Calculated properties

* OH-terminated α-cristobalite SiO₂(101) bearing 4.9 single Si–OH groups per square nanometer, C atom (in a molecule with no bond to the surface; bonded to 3 H and N; one of 4 alike) of intact adsorbed SiMe2(NMe2)2, coverage 0.61 per nm²: HSE06 ΔSCF on r2SCAN+rVV10 geometries (remark: not checked against measurements) C 1s binding energy shift relative to C bonded to 3 H and one N in gas-phase SiMe2(NMe2)2 0.05 eV
* appearance of H⁺ from gaseous GaHBr₂ under electron impact (co-products: GaBr₂ + 2 e⁻): ωB97M-V//ωB97X-D3(BJ) (remark: not checked against measurements) thermochemical reaction threshold ΔE(0 K) 16.61 eV
* Al–N hydrolysis (cluster: Al(OH)₂(H₂O)-NHAl(OH)₂(H₂O), model for: AlN, reagent and solvent: water), 3 further explicit waters, in pure water, hydrolysis: LC-ωPBE-D3(BJ)/SMD//B3LYP-D4 (remark: this method missed its lab check; includes the metal's uptake of water; the metal may hold too few waters; forms with a further bridge, which can be much lower, were left out) G_rel of the reactant complex (RC) at 25 °C, with the infinitely separated reactants set to zero -10.8 kJ mol⁻¹, transition-state Gibbs energy with respect to the separated reactants (Al–N scission, 25 °C) 54.6 kJ mol⁻¹, relative free energy of the product complex (PC) at 25 °C, with the sum of the isolated reactants set to zero -47.0 kJ mol⁻¹
* water-solvated [Ag(C₆H₄N₃)(H₂O)] complex, linear, singlet, ligand bound by 1 ring N; ligand, in any protonation state: benzotriazole: ωB97M-V/SMD//B3LYP-D4 with no outer waters partial charge on Ag from IAO population analysis 0.69 e, intrinsic atomic orbital charge on the benzotriazole ligand -0.80 e, OH2 ligand group charge from intrinsic atomic orbital analysis 0.10 e, charge of the most positive hydrogen atom in the intrinsic atomic orbital basis 0.440 e
* single V atom on freestanding pristine monolayer 1H-TaS₂: RPBE on rev-vdW-DF2 geometries (remark: the same calculation in r2SCAN+rVV10 missed its lab check) binding energy at the global-minimum site with respect to the free atom, positive if bound 4.63 eV, energy at the penetration transition state, referenced to the free atom -1.65 eV
* gaseous GeF2(OH), name: difluoro(hydroxo)germanium: ωB97M-V//ωB97X-D3(BJ) ΔE for cation relaxation from the neutral equilibrium structure -1.34 eV, ΔE for anion relaxation from the neutral equilibrium structure -0.90 eV
* Al(CH₃)₃ adsorbate on the Al termination of θ-CuAl₂(001) with an existing copper adlayer of 21.9 atoms nm⁻², 1.46 nm² cell: rev-vdW-DF2 (remark: the surface itself rearranges; the layer rearranges into a lower form than its reference; an adsorbed state may be short-lived; the layer has a lower arrangement that the search missed; the layer is metastable) smallest bond length between Al of the adsorbate and Cu of the surface 2.44 Å, smallest bond length between C of the adsorbate and Cu of the surface 2.14 Å, max. Al-C bond length (adsorbate) 2.11 Å
* ruthenium in P6₃/mmc, no. 194, (41̄3̄0) surface plane, unreconstructed, terrace ending in a close pair of planes, vicinal to (10-10), second lowest-energy edge termination in PBEsol, whose least coordinated atom is Ru with 5 neighbours: PBEsol (remark: not checked against measurements) work function Φ 4.52 eV; vs lab value: Ru (hcp, P63/mmc): work function = 4.71 eV (298 K)
* acetone adsorbed on Si(100)-(2×1), with one Cl on each dimer atom, coverage 0.85 per nm², reacted: its O on 1 Si, 1 of its C on 1 Si, inserted into a surface bond, and in the surface 1 Si-Si bond opened: HSE06-D3//r2SCAN+rVV10 (remark: not checked against measurements; other products may be lower) E_ads for reactive adsorption from the gas phase (negative if exothermic) -0.60 eV
* wurtzite Al0.67Sc0.33N with Ca on 4.17% of the cation sites and Si on 4.17% of the cation sites, stress-free, one quasi-random Al28Sc16Si2Ca2N48 cell: r2SCAN+rVV10 mean in-plane Born effective charge of Al (plane normal to c) 2.66 e, mean BEC of Al along c 2.77 e, mean in-plane Born effective charge of Sc (plane normal to c) 2.97 e, mean BEC of Sc along c 3.23 e, mean in-plane Born effective charge of Si (plane normal to c) 3.19 e, mean BEC of Si along c 3.48 e
* isolated Ir adatom at the A step of stepped Cu(111) (square microfacet): transition-state theory on r2SCAN+rVV10 (remark: this method missed its lab check on barriers; the adatom is metastable, as it's lower once it enters or rearranges the surface; the prefactor is assumed, and may be tenfold off; only a scale, as the barrier is under 3 kT) per-path rate constant for interlayer exchange down the step at 25 °C 1.1e+12 s⁻¹, per-path rate constant for interlayer exchange down the step at 100 °C 1.2e+12 s⁻¹, per-path rate constant for interlayer exchange down the step at 250 °C 1.4e+12 s⁻¹, per-path rate constant for interlayer exchange down the step at 400 °C 1.5e+12 s⁻¹
* reduced-density amorphous InGaZnO₄ (ρ = 5.53 g cm⁻³), Zn atom (bonded to 3 O and 1 H; to 4 O without the defect; 1.55 Å from the defect) at an O vacancy holding one H (charge +1; as H on metal; the missing O was bonded to 1 In and 2 Zn; nearest metals Zn at 1.5 Å, Zn at 1.6 Å, In at 2.5 Å, Ga at 2.9 Å and Zn at 3.4 Å): HSE06 on r2SCAN geometries (remark: such values missed their lab check; a learned potential made the glass) ⁶⁷Zn quadrupole coupling constant (C_Q) -28.5 MHz
* gaseous BaF2⁺, doublet, cation of: barium difluoride: ωB97X-D3(BJ) charge on the Ba atom from Hirshfeld population analysis (HPA) 1.38 e, Hirshfeld charge q(F) per atom -0.19 e, unpaired spin population on barium from Hirshfeld analysis -0.01, Hirshfeld spin population per F atom 0.50
* Al(CH₃)₂ on Al-terminated Al₃Ta(110): r2SCAN+rVV10//rev-vdW-DF2 (remark: the same calculation in rev-vdW-DF2 missed its lab check) ΔEf (vs. Al(s), CH₄(g), H₂(g)) 0.72 eV
* indium gallium oxide (amorphous, 1 In per 1 Ga), O atom (of a hydroxyl; neighbours Ga at 1.86 Å (which has 4 O), In at 2.14 Å (5 O); H at 1.038 Å; 1.04 Å from the defect) at interstitial H (charge +1; as a hydroxyl; nearest metals Ga at 2.4 Å, In at 2.7 Å, Ga at 2.8 Å, In at 2.9 Å and In at 3.1 Å): LAK on r2SCAN geometries (remark: such values missed their lab check; a learned potential made the glass; includes a lasting rearrangement of the glass) C_Q(¹⁷O) 5.82 MHz, η (EFG) 0.19
* otherwise clean AlAs(110) surface, reaction C2H5* → H* + C2H4(g) (β-hydride elimination; the group's β H atom goes to a surface As atom that is bonded to its site) at two bonded surface atoms (Al-C2H5 and bare As), 1.36 nm² cell: transition-state theory on HSE06-D3(BJ)//r2SCAN+rVV10 (remark: not checked against measurements; the products lie above the transition state) log10 k (k in s⁻¹) at 400 °C 3.0, log10 k (k in s⁻¹) at 550 °C 4.8, log10 k (k in s⁻¹) at 700 °C 6.0